DFT results

HISS predicts that the (110) surface of TaCoNiAl in F-43m (4.2 Å film) has a work function φ of 4.75 eV.

DFT (r2SCAN) predicts that Hf₂Ni₃Cu₄ (001) in C2/m (18.1 Å thin film) has a work function φ of 4.77 eV.

DFT (PBEsol) gives W₂GeSi₃ (001) in P2₁/m (7.9 Å thin film) a work function φ of 4.84 eV.

HSE12s gives Pt₂AuZn₆ (100) in C2/m (8.1 Å thin film) a work function φ of 4.35 eV.